First-principles data

We ran HSE06 on a regular C-C bond with an additional Cl near the polar 4H-SiC/SiO₂ interface (model 4) (depth 1.1 Å in the 4H-SiC, SiO₂ on Si-face (0001), interface 1) (remark: one site in one model; shallow levels aren't counted; the passivant doesn't stay bonded at the defect; the defect moves or rebonds away from this site; its depth differs with its charge) and found that its stable charge with the Fermi level at the VBM of 4H-SiC is 1 e and its stable charge with the Fermi level at the CBM of 4H-SiC is -1 e.